First-principles data

DFT-r2SCAN run on zinc-blende GaP (F-43m), Ni on Ga's site finished: Bader charge of the Ni atom (defect charge 0) = 0.45 e, Bader charge of the Ni atom (defect charge -1) = 0.39 e, Bader charge of the Ni atom (defect charge -2) = 0.21 e, Bader charge of the Ni atom (defect charge -3) = 0.03 e
rev-vdW-DF2//r2SCAN+rVV10 run on H2Se adsorbed on the (0001) face of β-Si3N4 carrying 6.0 × 10¹⁴ cm⁻² NH2 and 6.0 × 10¹⁴ cm⁻² NH, coverage 0.67 per nm², reacted: split into SeH (unbound) and H (on N), 1 Se-H bond opened (remark: not checked against measurements; other products may be lower) finished: reactive adsorption energy from the gas (negative if exothermic) = -0.32 eV
PBE0-D3(BJ)//ωB97X-D3(BJ) run on the gas-phase dissociative ionization e⁻ + HfF2(OH) → HfF(OH) + F⁺ + 2 e⁻ (remark: not checked against measurements) finished: thermochemical threshold energy at 0 K = 24.10 eV
harmonic transition-state theory on rev-vdW-DF2 run on cyclo[C(CH2CH2)CHCHCHCHCH]* + O* → cyclo[C(CHCH2)CHCHCHCHCH]* + OH* on Ru(10-15) (remark: this method missed its lab check on barriers; a lower path, on which other bonds change too, may exist) finished: log10 of the forward rate constant in s⁻¹ (200 °C, per site at unit coverages) = -1.3, log10 of the forward rate constant in s⁻¹ (300 °C, per site at unit coverages) = 1.2, log10 of the forward rate constant in s⁻¹ (400 °C, per site at unit coverages) = 2.9, log10 of the backward rate constant in s⁻¹ (300 °C, per site at unit coverages) = -2.6
DFT-r2SCAN run on low-density non-crystalline InGaZnO4 (mass density 5.24 g/cm³), O atom (bonded to 2 Ga and 1 Zn; 3.66 Å from the defect) at an O vacancy holding two H (charge 0; as two H on metals; the missing O was bonded to 2 In and 1 Ga; nearest metals Ga at 1.8 Å, In at 2.3 Å, In at 2.4 Å, Ga at 3.2 Å and Ga at 3.4 Å) (remark: such values missed their lab check; a learned potential made the glass) finished: quadrupole coupling C_Q of ¹⁷O = 5.30 MHz, field-gradient asymmetry η = 0.63
DD-r2SCAN run on alpha-Al2O3 (R-3c), C on Al's site next to F on O's site, in its lowest form at each charge (remark: not checked against measurements) finished: relaxation volume (charge 0) = 0.7 Å³, slope of the formation energy with tensile biaxial strain in the (001) plane (charge 0) = 54 meV/%, slope of the formation energy with tensile strain under uniaxial stress along [100] (charge 0, minimum over orientations) = 10 meV/%, slope of the formation energy with tensile strain under uniaxial stress along [100] (charge 0, maximum over orientations) = 32 meV/%
r2SCAN+rVV10 + harmonic transition-state theory on rescaled r2SCAN geometries and vibrations run on ZrN (Fm-3m), H migration by the interstitial mechanism, no tunneling (remark: not checked against measurements) finished: log10 of the diffusivity in m²/s (100 °C) = -24.4, log10 of the diffusivity in m²/s (400 °C) = -16.0, log10 of the diffusivity in m²/s (800 °C) = -12.1, activation energy of diffusion (Arrhenius slope at 400 °C) = 1.41 eV, log10 of the diffusion prefactor D0 in m²/s (400 °C) = -5.5
ωB97M-V//ωB97X-D3(BJ) run on process PtS2(g) + e⁻ → PtS(g) + S⁺(g) + 2e⁻ (remark: not checked against measurements; spin-contaminated) finished: thermochemical threshold energy at 0 K = 13.63 eV
rev-vdW-DF2 run on amorphous SiO2 with 4.1 OH/nm², band of the O-H stretch of hydrogen-bonded OH bonded to Si (the higher in wavenumber of 2 such; one mode per cell) at the reacting site before the step O-H* + Hf(NEtMe)4 → O-Hf(NEtMe)3* + HNEtMe, 1.5 nm² surface cell (remark: not checked against measurements; one small patch, and a learned potential made the glass) finished: infrared intensity (per cell, field normal to the surface) = 11 km/mol
rev-vdW-DF2//r2SCAN+rVV10 run on GeCl4 on mono-Cl-terminated Si(100)-(2×1), both dimer atoms carrying one Cl each, 0.85 intact molecules per nm² (remark: not checked against measurements) finished: adsorption energy (negative if bound) = -0.27 eV
PBE0-D3(BJ)//ωB97X-D3(BJ) run on the gas-phase dissociative ionization e⁻ + ZrCp2Cl → ZrCpCl⁺ + Cp + 2 e⁻ (remark: not checked against measurements) finished: thermochemical threshold energy at 0 K = 10.72 eV
DFT-PBEsol run on w-AlN:B with B at 16.7% of cation sites, (0001)-oriented film at -1% biaxial strain, single Al40B8N48 special quasirandom structure, monodomain (remark: not checked against measurements) finished: elastic constant C11 = 433 GPa, elastic constant C12 = 160 GPa, elastic constant C13 = 119 GPa, elastic constant C33 = 401 GPa, elastic constant C44 = 119 GPa
DFT-HSE06 run on LaMgGa (P-62m), r2SCAN structure (remark: its Fermi surface is small, so slight doping could change this greatly) finished: product ρλ of resistivity and mean free path (constant mean free path, along a) = 280 ×10⁻¹⁶ Ω m², product ρλ of resistivity and mean free path (constant mean free path, along c) = 111 ×10⁻¹⁶ Ω m², product ρλ of resistivity and mean free path (constant mean free path, from the conductivity's mean over directions) = 186 ×10⁻¹⁶ Ω m²
r2SCAN+rVV10 run on Zr(NEtMe)4 adsorbed on TiN(111), with a full layer of NH in the places of the next N, coverage 0.68 per nm², intact (remark: an idealized termination) finished: net Bader charge on the adsorbate = 0.00 e, work function change on adsorption = 0.03 eV
optB88-vdW//rev-vdW-DF2 run on SiHF2(ads) → SiF2(ads) + H(ads) on NiSi(111) with mixed Ni/Si termination (remark: the same calculation in rev-vdW-DF2 missed its lab check) finished: activation barrier from the adsorbed reactant = 0.41 eV
rev-vdW-DF2 run on Ge_Mo defect 1.7 Å beneath the Si-terminated hexagonal MoSi2(10-11) surface, Ge does not stay on-site when relaxed (remark: this method missed its lab check on pure metals) finished: substitution energy (Ge taken from solid Ge, Mo returned to solid Mo) = 1.74 eV, segregation energy (from the like site 4.6 Å deep, negative if this site is favored) = -2.78 eV
r2SCAN+rVV10 run on rutile TiO2 with 2 Al for Ti and 1 O vacancy in 8 formula units, lowest arrangement found, (101) film at -2% biaxial strain, space group P1, the ideal rutile cell's axes (remark: this method missed its lab check; r2SCAN+rVV10 missed a lab check of how strain shifts anatase's soft mode; undoped rutile TiO2 comes out much too soft) finished: soft-mode frequency along a = 157 cm-1, soft-mode frequency along b = 276 cm-1, soft-mode frequency along c = 157 cm-1, soft-mode share of the ionic permittivity along a = 0.11, soft-mode share of the ionic permittivity along b = 0.10, soft-mode share of the ionic permittivity along c = 0.51
harmonic transition-state theory on optB88-vdW//rev-vdW-DF2 run on reaction SiBr* + H* → HBr* + Si* on Si-terminated C49-TiSi2(021) (axes a < c < b) (remark: the same calculation in rev-vdW-DF2 missed its lab check on barriers) finished: log10 of the forward rate constant in s⁻¹ (200 °C, per site at unit coverages) = -2.4, log10 of the forward rate constant in s⁻¹ (300 °C, per site at unit coverages) = 0.3, log10 of the forward rate constant in s⁻¹ (400 °C, per site at unit coverages) = 2.2, log10 of the backward rate constant in s⁻¹ (300 °C, per site at unit coverages) = 11.6
DFT-r2SCAN run on amorphous In-Zn oxide (In:Zn = 2:1), O atom (bonded to 2 In and 1 Zn; to 3 In and 1 Zn without the defect; 3.00 Å from the defect) at an O vacancy holding one H (charge +1; as H on metal; the missing O was bonded to 3 In and 1 Zn; nearest metals Zn at 1.8 Å, In at 2.1 Å, In at 2.3 Å, In at 2.6 Å and In at 3.4 Å) (remark: not checked against measurements; a learned potential made the glass; without the cell's charged background, about 0.2 eV higher per unit of positive charge; with the core hole its sign may differ) finished: initial-state O 1s binding-energy shift (relative to its element's mean in the defect-free film) = -0.35 eV, initial-state O 1s binding-energy shift (relative to the same atom without the defect) = -0.11 eV
a collision-limit estimate on ωB97M-V//PBE0-D3(BJ) run on gas-phase reaction TiF(OH)3 → Ti(OH)3 + F (remark: not checked against measurements) finished: log10 of an upper bound on the high-pressure rate constant in s⁻¹ (200 °C) = -43.3, log10 of an upper bound on the high-pressure rate constant in s⁻¹ (300 °C) = -32.7, log10 of an upper bound on the high-pressure rate constant in s⁻¹ (400 °C) = -25.3
DLPNO-CCSD(T)/CBS//B3LYP-D4 plus ωB97M-V/SMD solvation run on aqueous cleavage of the Si-Si bond of SiH3-SiH3 (a cluster model of silicon) by HF with acetic acid, 1 M pre-complexed etchant, +3 explicit H2O, direct reaction, no adduct formed (remark: this method missed its lab check) finished: Gibbs energy barrier at 25 °C (largest rise from the reactants or any minimum reached first) = 114.0 kJ/mol, log10 of the Eyring rate per bond in s⁻¹ (25 °C, 1 mol/L of preassociated etchant) = -7.2
PBEsol + Boltzmann transport with electron-phonon scattering run on ordered PtCd0.5Zn0.5 (P4/mmm, #123) (remark: the same calculation in r2SCAN missed its lab check) finished: phonon-limited resistivity at 295 K (along a) = 3.69 μΩ cm, phonon-limited resistivity at 295 K (along c) = 2.53 μΩ cm, phonon-limited resistivity at 295 K (from the conductivity's mean over directions) = 3.20 μΩ cm, electron mean free path at 295 K, as ρλ over the phonon-limited resistivity = 35.3 nm
TASK run on Ga vacancy near the pseudomorphic Al0.5Ga0.5N/GaN(0001) interface, interface 2: N-polar GaN(000-1) in contact with Al0.5Ga0.5N, site 6.0 Å into Al0.5Ga0.5N with 4 N neighbours (remark: one site in one model; a metastable level in HSE06; the defect moves or rebonds away from this site; the same calculation in HSE06 missed its lab check) finished: transition level above valence band of GaN (+3/+2) = 0.22 eV
DFT-r2SCAN run on w-BeO:Mg with Mg at 50% of cation sites, zero pressure, one Be24Mg24O48 SQS (remark: not checked against measurements) finished: electromechanical coupling kt² = 23.2 %